Formula & Case & Functional & Remark & ΔE(upright or heaped − flat-lying) [eV] \\
\hline
Mn6 cluster adsorbed on monolayer MoTe$_2$ & unreacted on the surface & HSE06+D3(BJ)//r2SCAN+rVV10 & the same calculation in r2SCAN+rVV10 missed its lab check; rests on an intact structure that is metastable against reacting with the surface; its magnetic state differs between methods & 0.59 \\
cluster of 6 Mg atoms on the bare TiN(100) surface & unreacted on the surface & RPBE & the same calculation in r2SCAN+rVV10 missed its lab check; a larger cell may hold a lower, longer shape & 0.16 \\
a 3-atom Ni cluster on bare rutile TiO2(110) & unreacted with the surface & r2SCAN+rVV10 & this method missed its lab check; depends on the slab's thickness & 0.21 \\
a 5-atom Au cluster on monolayer 1T-SnS2 & unreacted with the surface & rev-vdW-DF2 & the same calculation in r2SCAN+rVV10 missed its lab check; the flat form isn't level & -0.46 \\
Zn6 cluster adsorbed on monolayer WS$_2$ & unreacted on the surface & r2SCAN+rVV10 & this method missed its lab check; a larger cell may hold a lower, longer shape & 0.24 \\
cluster of 2 Co atoms on the bare (010) surface of α-MoO$_3$ & unreacted on the surface & r2SCAN+rVV10 & this method missed its lab check; may include a change of the surface itself; an atom lies within the surface; the flat form isn't level & -0.06 \\
rhenium cluster containing 5 atoms, supported on silver(111) & unreacted on the surface & PBEsol & the same calculation in r2SCAN+rVV10 missed its lab check; rests on an intact structure that is metastable against reacting with the surface; the flat form isn't level & -1.09 \\
cluster of 4 Zn atoms on the bare InP(110) surface & unreacted on the surface & rev-vdW-DF2 & the same calculation in r2SCAN+rVV10 missed its lab check; the heaped form may be barely stable, or a saddle; the flat form isn't level & 0.53 \\